Computed values

HSE06 run on Cu3AsO4 (I-42m) finished: calculated bandgap energy = 0.41 eV
r2SCAN+rVV10 run on PbIn4Te3 (I4/mcm) finished: calculated bandgap energy = 0.00 eV
HSE06+D3 run on (SCl3)(ICl4) (P1) finished: calculated bandgap energy = 2.97 eV
HSEsol run on LiAlSnSe4 (I-4) finished: calculated bandgap energy = 2.87 eV
HSE06 run on MgTe (Cmc21) finished: calculated bandgap energy = 2.01 eV [lab value: MgTe (phase not stated): band gap = 3.6 eV]
r2SCAN+D4 run on hexagonal Ge2Sb2Te5 (P-3m1) (remark: without spin-orbit coupling) finished: calculated bandgap energy = 0.00 eV [lab value: optical gap = 0.5 eV (hexagonal)]
HSE06 run on SrN2 (C2/c) finished: calculated bandgap energy = 0.00 eV
r²SCAN run on Cu2GaGe (P21/m), spin-restricted finished: calculated bandgap energy = 0.00 eV
HSE06 run on clinopyroxene ZnSiO3 (C2/c) finished: calculated bandgap energy = 5.55 eV
HSE06+D3 run on ScNbF7 (Imma) finished: calculated bandgap energy = 3.02 eV
r²SCAN run on Co19NiAl15 (I4) finished: calculated bandgap energy = 0.00 eV
r²SCAN run on Al2Hf3N5 (P63/mmc) finished: calculated bandgap energy = 0.00 eV